Simulation summary

low-density a-InGaZnO4 model with ρ = 5.24 g·cm⁻³, O atom (neighbours Ga at 1.87 Å (which has 4 O), Zn at 1.89 Å (3 O), Zn at 2.06 Å (4 O), Zn at 2.12 Å (4 O); 3.26 Å from the defect) at an O vacancy (charge +2; the missing O was bonded to 2 Ga and 2 Zn; nearest metals Zn at 1.8 Å, Zn at 2.5 Å, Ga at 2.5 Å, Ga at 2.6 Å and Zn at 3.5 Å), broadening width 1 eV, energies corrected to reproduce the experimental peak in ZnO by LAK with a full core hole on r2SCAN geometries (remark: such values missed their lab check; a learned potential made the glass; includes a lasting rearrangement of the glass) => onset of the O K-edge absorption (where the cross-section reaches 0.25 Mb) 531.94 eV, centroid of the O K-edge absorption (over 528 to 548 eV) 538.87 eV, peak energy of the O K-edge absorption (1st of 5 peaks) 534.5 eV, peak energy of the O K-edge absorption (2nd of 5 peaks) 537.5 eV, peak energy of the O K-edge absorption (3rd of 5 peaks) 539.8 eV, peak energy of the O K-edge absorption (4th of 5 peaks) 541.9 eV